Simulation summary

We ran r2SCAN meta-GGA on the W-Rh-Pd compound WRh2Pd4 [C2/m, No. 12] and found that its Drude plasma frequency is 3.89 eV, its vF,rms is 3.58 ×10⁵ m/s, its ρ0λ product is 12.8 ×10⁻¹⁶ Ω m², its minimum plasma frequency is 3.68 eV, its maximum plasma frequency is 4.03 eV and its ρλ along the most favorable axis is 12.6 ×10⁻¹⁶ Ω m².
We ran r²SCAN+U on La3VO6 [Cmc21] and found that its E_VBM − E_VBM(opposite spin) is 2.61 eV and its E_CBM(opposite spin) − E_CBM is 0.35 eV.
When the barium silver germanide Ba3Ag2Ge2 [C2/m, No. 12] is calculated with r2SCAN meta-GGA, the Im ε_inter at ħω = 0.5 eV is 18, the Im ε_inter at ħω = 0.75 eV is 15, the Im ε_inter at ħω = 1 eV is 18, the Im ε_inter at ħω = 1.25 eV is 15, the Im ε_inter at ħω = 1.5 eV is 13 and the Im ε_inter at ħω = 2 eV is 13.
We ran r2SCAN meta-GGA on the Ti-Mo-Pt compound TiMoPt2 [P4/mmm, No. 123] and found that its volume-normalised absorption cross-section of a small spherical particle in water over 400–700 nm is 9.8 μm²/μm³ and its volume-normalised absorption cross-section of a small spherical particle in water over 700–1350 nm is 3.8 μm²/μm³.
We ran r²SCAN+rVV10 on the indium gallium selenide In2GaSe4 [I-42m, No. 121] and found that its occupation n_5s per In atom is 1.2, its band center ε_5s − EF of occupied In states is -6.17 eV, its occupation n_5p per In atom is 1.5, its occupation n_4s per Ga atom is 1.0, its band center ε_4s − EF of occupied Ga states is -8.81 eV and its occupation n_4p per Ga atom is 1.7.
When the Ca-Pt-In compound CaPtIn5 [P4/mmm, No. 123] is calculated with r2SCAN meta-GGA, the density of states at the Fermi energy is 0.33 per eV per atom.
We ran r2SCAN meta-GGA on the Sc-Fe-Co compound Sc6FeCo [I4/mmm, No. 139] and found that its volume-normalised absorption cross-section of a small spherical particle in water over 400–700 nm is 16 μm²/μm³ and its volume-normalised absorption cross-section of a small spherical particle in water over 700–1350 nm is 6.1 μm²/μm³.
When the Ba-Pd-In compound Ba2Pd3In6 [P-62m, No. 189] is calculated with r2SCAN meta-GGA, the Im ε_inter at ħω = 3 eV is 8.6 and the Im ε_inter at ħω = 5 eV is 4.6.
We ran r2SCAN meta-GGA on the Ni-Ir compound Ni2Ir [P-3m1, No. 164] and found that its magnetization M is 0.7 μB/atom.
We ran r2SCAN meta-GGA on the Ba-Zn-Al compound Ba2ZnAl2 [Immm, No. 71] and found that its real dielectric function ε1(633 nm) is 1.5 and its dielectric loss factor ε″ at 633 nm wavelength is 13.
We ran r2SCAN meta-GGA on Ac3Tc2O10 [C2/m] and found that its mean atomic volume is 14 Å³ per atom.
We ran r²SCAN shifted to the HSE06 gap on the mercury manganese gallium sulfide HgMnGa4S8 [P-4, No. 81] and found that its n∞ is 2.35, its ε_inf is 5.53, its refractive index at 589 nm is 2.47, its static electronic birefringence is 0.027, its birefringence (λ = 589 nm) is 0.031 and its Abbe number (νd) is 14.
When Ge1 Ni1 O6 Sb1 [P-31c, No. 163] is calculated with r²SCAN+U, the bulk/shear modulus ratio is 1.98, the longitudinal speed of sound is 6.66 km s⁻¹, the vt is 3.66 km s⁻¹, the vm is 4.08 km s⁻¹, the θD is 554 K and the κL,min is 1.6 W/m-K.
We ran r2SCAN meta-GGA on gallium niobate [I41md, No. 109] and found that its occupation n_2p per O atom is 4.9 and its barycentre of the filled part of the O 2p band referenced to the valence band edge Ev is -2.66 eV.
We ran r2SCAN meta-GGA on ordered Sc3In0.75Al0.25 [P4/mmm, No. 123] and found that its elastic modulus c11 is 113 GPa, its elastic modulus c12 is 42.8 GPa, its elastic modulus c13 is 42.8 GPa, its elastic modulus c33 is 112 GPa, its elastic modulus c44 is 51.5 GPa and its elastic modulus c66 is 52.5 GPa.
We ran r²SCAN+rVV10 on C7H12AlBCl6N2 [P21, No. 4] and found that its electron density-of-states effective mass is 16 m₀, its conduction-band effective DOS at 300 K is 1.6e+21 cm^-3, its energy separation between the two lowest conduction bands is 0.00 eV, its hole mass is 46 m₀, its valence-band density-of-states effective mass is 19 m₀ and its effective density of states in the valence band at 300 K is 2e+21 cm^-3.
We ran r2SCAN meta-GGA on the La-Ir-Sn compound La3Ir2Sn7 [Cmmm, No. 65] and found that its L* value is 79, its a* is 0.00, its b* is 5 and its chroma C* is 5.
When the Pd-Zr-Al compound Pd2ZrAl [P63/mmc, No. 194] is calculated with r2SCAN meta-GGA, the occupation n_4d per Pd atom is 9.2, the band center ε_4d − EF of occupied Pd states is -3.82 eV, the occupation n_4d per Zr atom is 2.8, the band center ε_4d − EF of occupied Zr states is -2.39 eV, the occupation n_3p per Al atom is 2.3 and the band center ε_3p − EF of occupied Al states is -2.92 eV.
We ran r2SCAN meta-GGA on Y(OH)Se [P21/m] and found that its valence-band separation Ev1 − Ev2 is 0.37 eV.
We ran r2SCAN meta-GGA on scheelite-type yttrium orthovanadate and found that its elastic modulus c16 is 26.7 GPa.
When Sc5P3 [P63/mcm] is calculated with r2SCAN meta-GGA, the reflectance at 450 nm is 36 %, the reflectance at 550 nm is 34 %, the reflectance at 633 nm is 43 % and the reflectance at 650 nm is 45 %.
We ran r2SCAN meta-GGA on the strontium palladium tin boride Sr2Pd6SnB [R-3m, No. 166] and found that its mean atoms-in-molecules (AIM) basin volume for Sr is 18.8 Å³, its mean atoms-in-molecules (AIM) basin volume for Pd is 21.4 Å³, its mean atoms-in-molecules (AIM) basin volume for Sn is 22.9 Å³ and its mean atoms-in-molecules (AIM) basin volume for B is 6.5 Å³.
When the barium lanthanum iron oxide Ba6La2Fe4O15 [Cc, No. 9] is calculated with r²SCAN+U, the hole band mass in a direction inclined at 2° to [100] is 8.4 m₀, the hole effective mass at 2° from the c* axis is 18 m₀ and the hole effective mass along b is 22 m₀.
When C28H26N4O4 [P-1, No. 2] is calculated with HSE06 hybrid DFT, the computed smallest direct band-gap energy Eg,dir is 3.31 eV and the computed energy gap including spin-orbit interaction is 3.31 eV.